First-principles data

We ran r²SCAN on an H atom (neighbours Ga at 1.59 Å (which has 4 O), Zn at 1.83 Å (4 O); nearest O at 2.43 and 2.43 Å) at interstitial H (charge -1; as H on metal; nearest metals Ga at 1.6 Å, Zn at 1.8 Å, Ga at 2.9 Å, In at 3.0 Å and Ga at 3.2 Å) in amorphous InGaZnO4 (remark: such values missed their lab check, which had only other elements; a learned potential made the glass; usually not the lowest form at this charge) and found that its NQCC C_Q for ²H is 0.081 MHz and its asymmetry parameter of the nuclear quadrupole interaction is 0.11.